Computed values

TM predicts that In2GeS5 [P1] has an electron effective mass of 0.31 m_0. rSCAN predicts that AgGaO2 [Pna21] has an electron effective mass of 0.23 m_0.